Compound  Space group  Case  Functional  Remark  Result
RuNiAl2  P4/mmm  (110) surface, 8.4 Å thick  DFT-PBE  -  DOS near EF (about ±0.2 eV) 0.543 states/eV per atom
Fe3Co2Ni  P4/mmm  (110) surface, 4.1 Å thick  DFT-PBE  -  DOS near EF (about ±0.2 eV) 0.677 states/eV per atom; spin polarization near EF -58.23 %; largest single-site spin moment (m_max) 2.921 μ_B
ordered TaAs0.5P0.5  Imm2  (010) surface, 6.8 Å thick  DFT (LDA)  -  DOS near EF (about ±0.2 eV) 0.513 states/eV per atom
AlAs  -  (001) surface slab, slab thickness of about 8 Å  DFT-PBE  -  DOS near EF (about ±0.2 eV) 0.551 states/eV per atom
fcc Co  -  (001) surface, 15.6 Å thick  DFT-PBEsol  -  DOS near EF (about ±0.2 eV) 1.157 states/eV per atom; spin polarization near EF -74.72 %; largest single-site spin moment (m_max) 1.811 μ_B
Ca2Au2Pb  P4/mbm  (100) surface, 4.0 Å thick  DFT (LDA)  doubtful  DOS near EF (about ±0.2 eV) 0.619 states/eV per atom
TiNbRu2  Fm-3m  -  optB88-vdW  doubtful  DOS near EF (about ±0.2 eV) 0.857 states/eV per atom
B1 InN  -  (001) surface, 11.6 Å thick  DFT (LDA)  doubtful  DOS near EF (about ±0.2 eV) 0.085 states/eV per atom